Calculated properties

* C vacancy near the interface of SiO2 on 4H-SiC(11-20), 0.8 Å into the 4H-SiC from interface 2, at a site bonded to 1 O + 3 Si: DFT (r2SCAN) (remark: one site in one model; shallow levels aren't counted; the defect moves or rebonds away from this site; includes a wider rearrangement of the stack; a charge may be bound only by the small cell) thermodynamically stable charge state with EF at the 4H-SiC valence band maximum 2 e, most stable charge state when EF lies at the CBM of 4H-SiC -3 e